Computed values

DFT-PBEsol gives the (11-20) facet of Hf3ZrC2Sn2 (space group P3m1, trigonal) (6.6 Å thin film) a work function of 3.53 eV.
DFT (r2SCAN) gives the (100) facet of La4Cu2O (space group I4/mmm, tetragonal) (7.4 Å thin film) a work function of 2.63 eV.
SG4 predicts that the (10-10) facet of TiCu3Al2 (space group P6_3/mmc, hexagonal) (3.5 Å thin film) has a work function of 4.24 eV.
WC predicts that the (11-20) facet of Ba2PdGe (space group R3m, rhombohedral) (6.7 Å thin film) has a work function of 1.81 eV.
DFT (LDA) predicts that the (11-20) facet of BaAgSi (space group P6_3/mmc, hexagonal) (8.7 Å thin film) has a work function of 2.97 eV.
DFT-PBEsol predicts that a (100) thin film of ScAu8Ag2 (slab thickness of about 14 Å, surface indexed in the ordered cell) has a work function of 4.49 eV.
hybrid DFT (HSE06) predicts that the (110) facet of Sc5CoAg4 (space group P4/mmm, tetragonal) (9.2 Å thin film) (remark: doubtful) has a work function of 3.50 eV.
N12 predicts that the (010) facet of MoIr5 (space group C2/m, monoclinic) (7.7 Å thin film) has a work function of 4.86 eV.
DFT (r2SCAN) predicts that the (11-20) surface of CrIr (space group P-6m2) (12.0 Å film) (remark: doubtful: the cells may be in different spin or electronic states, so their differences needn't come from the stated change) has a work function of 4.69 eV.
DFT-PBEsol gives the (100) surface of YNi2SiP (space group I4mm) (3.9 Å film) a work function of 4.10 eV.
hybrid DFT (HSE06) gives a (110) film of TaAu2Cu (about 8 Å thick) a work function of 4.47 eV.
DFT (r2SCAN) predicts that the (001) facet of Ta2NbMo8 (space group C2/m, monoclinic) (6.8 Å thin film) has a work function of 3.72 eV.